formula & case & functional & remark & Hf-177 isotropic HFCC [MHz] & ¹⁷⁷Hf anisotropic hyperfine parameter b (A∥ = a + 2b) [MHz] \\
\hline
monoclinic HfO$_2$ & ($\mathrm{H_{i}}$–$\mathrm{F_{O}}$) defect complex, charge -1, spin 1/2, on the O site with 3 Hf at a mean 2.08 Å, about C1 symmetry, nucleus: Hf with 7 O at 2.05 to 2.26 Å, 3.41 Å from the atom with the most spin & r2SCAN on HSE06 geometries & hardly checked against measurements for such a metal; this charge is never the stable one; the orbital term is left out, and may be large; the isotropic part lacks core polarization & 22.9 & -0.55 \\